Simulation summary

LAK on r2SCAN geometries predicts that an O atom (bonded to 3 In and 1 Zn; 3.86 Å from the defect) at interstitial H (charge -1; as H on metal; nearest metals Ga at 1.6 Å, Zn at 1.8 Å, Zn at 2.5 Å, Ga at 2.6 Å and Zn at 2.7 Å) in amorphous InGaZnO<sub>4</sub> cooled from the melt at 3 K/ps (remark: such values missed their lab check; a learned potential made the glass; usually not the lowest form at this charge) has a quadrupole coupling C_Q of ¹⁷O of 2.01 MHz.